{"formula": "anosovite-type tantalum(V) nitride", "case": "geometry optimized with r2SCAN", "xc": "G₀W₀@r²SCAN", "theoretical band gap E_g [eV]": 2.2}
{"formula": "orthorhombic lithium thiogallate", "xc": "r²SCAN0", "E_form [eV per atom]": -1.3}
{"formula": "L21 Pd₂HfGa", "xc": "r2SCAN", "E_form [eV per atom]": -0.7}
{"formula": "YNiC₂", "sg": "#38", "xc": "PBE+D3", "E_form [eV per atom]": -0.4}